Computed values

1. Si2V (space group I4/mmm), cell parameters taken from WSi2: PBEsol D(E) averaged from about 0.2 eV below to about 0.2 eV above E_F 0.441 states/eV per atom, average v_F 4.817 10⁵ m/s
2. Fe2IrOsTa4 (space group R-3m): PBE D(E) averaged from about 0.2 eV below to about 0.2 eV above E_F 0.830 states/eV per atom, near-E_F spin polarization 28.26 %, largest single-site spin moment (m_max) 1.803 Bohr magnetons
3. AuBiS2 (space group P3m1), cell parameters taken from AuInS2: LDA D(E) averaged from about 0.2 eV below to about 0.2 eV above E_F 0.266 states/eV per atom, average v_F 4.779 10⁵ m/s
4. ordered Ba0.5Sr0.5RuO3 (space group P4/mmm), +2% axial strain in the [110] direction: LAK D(E) averaged from about 0.2 eV below to about 0.2 eV above E_F 0.262 states/eV per atom, near-E_F spin polarization -66.65 %, largest single-site spin moment (m_max) 1.445 Bohr magnetons
5. Bi2FeO6Ru (space group R3), (0001)-plane biaxial strain: +3%, cell clamped out of plane: r2SCAN D(E) averaged from about 0.2 eV below to about 0.2 eV above E_F 0.629 states/eV per atom, near-E_F spin polarization 1.77 %, largest single-site spin moment (m_max) 3.931 Bohr magnetons
6. 1T-Se2Ti, P = 4.5 GPa: LDA (VWN) D(E) averaged from about 0.2 eV below to about 0.2 eV above E_F 0.328 states/eV per atom, average v_F 4.740 10⁵ m/s
7. B20 NiSi (space group P213): r2SCAN D(E) averaged from about 0.2 eV below to about 0.2 eV above E_F 0.311 states/eV per atom
8. Mn3Pd (space group Pmm2): LDA D(E) averaged from about 0.2 eV below to about 0.2 eV above E_F 1.257 states/eV per atom, average v_F 2.313 10⁵ m/s
9. 4H hexagonal Ag, +1.5% strain along [1-100], no Poisson relaxation: PBEsol D(E) averaged from about 0.2 eV below to about 0.2 eV above E_F 0.275 states/eV per atom, average v_F 13.49 10⁵ m/s, E_strain 1.857 meV/atom, tension-positive uniaxial stress 2.420 GPa
10. ordered In0.5Ga0.5Se (space group P4/mmm), +4.5% biaxial strain parallel to (001): PBE D(E) averaged from about 0.2 eV below to about 0.2 eV above E_F 0.393 states/eV per atom, half-trace of the in-plane stress tensor (compression negative) 2.779 GPa
11. Sc6Te2V (space group P-62m): PBEsol D(E) averaged from about 0.2 eV below to about 0.2 eV above E_F 0.740 states/eV per atom
12. HNb (space group I4/mmm), -1.5% biaxial strain parallel to (001): r2SCAN D(E) averaged from about 0.2 eV below to about 0.2 eV above E_F 0.467 states/eV per atom, average v_F 5.121 10⁵ m/s, E_strain 4.283 meV/atom, half-trace of the in-plane stress tensor (compression negative) -3.965 GPa
13. Cu2ZnSnO4 (space group P4mm), at 2 GPa: revPBE+D3(BJ) D(E) averaged from about 0.2 eV below to about 0.2 eV above E_F 0.266 states/eV per atom
14. ordered Hf0.5Ti0.5 (space group Cm): PBE D(E) averaged from about 0.2 eV below to about 0.2 eV above E_F 1.023 states/eV per atom
15. S5TaV (space group I4mm): r2SCAN D(E) averaged from about 0.2 eV below to about 0.2 eV above E_F 0.553 states/eV per atom
16. Ni3Cu (space group P-6m2): PBEsol D(E) averaged from about 0.2 eV below to about 0.2 eV above E_F 1.522 states/eV per atom, average v_F 2.104 10⁵ m/s, near-E_F spin polarization -74.52 %, largest single-site spin moment (m_max) 0.633 Bohr magnetons, Drude plasma energy ħω_p averaged over directions 5.622 eV, unscreened plasma energy in the basal plane 5.905 eV
17. MoNb (space group Cmm2), -1% biaxial strain parallel to (001): LAK D(E) averaged from about 0.2 eV below to about 0.2 eV above E_F 0.655 states/eV per atom
18. Hf3VN4 (space group Pm-3m): PBEsol (remark: doubtful) D(E) averaged from about 0.2 eV below to about 0.2 eV above E_F 0.579 states/eV per atom, G_H 168.2 GPa, Young's modulus (Voigt–Reuss–Hill average) 424.4 GPa, elastic modulus C11 624.8 GPa, elastic modulus C12 132.2 GPa, elastic modulus C44 129.8 GPa
19. MoReS3Se, two-dimensional crystal: r2SCAN D(E) averaged from about 0.2 eV below to about 0.2 eV above E_F 0.524 states/eV per atom
20. LaZn2 (space group Imma), (001)-plane biaxial strain: +1.6%, cell clamped out of plane: r2SCAN D(E) averaged from about 0.2 eV below to about 0.2 eV above E_F 0.824 states/eV per atom, E_strain 4.039 meV/atom, half-trace of the in-plane stress tensor (compression negative) 2.078 GPa
21. GeSi2Ta2Zr (space group Cmmm), P = 15 GPa: PBEsol D(E) averaged from about 0.2 eV below to about 0.2 eV above E_F 0.449 states/eV per atom
22. CoPtRuSi6 (space group P3m1): optB86b-vdW D(E) averaged from about 0.2 eV below to about 0.2 eV above E_F 0.362 states/eV per atom
23. RuSi2 (space group Fm-3m): revPBE D(E) averaged from about 0.2 eV below to about 0.2 eV above E_F 0.789 states/eV per atom
24. As2W (space group I4/mmm): LDA+SOC D(E) averaged from about 0.2 eV below to about 0.2 eV above E_F 0.589 states/eV per atom, average v_F 5.208 10⁵ m/s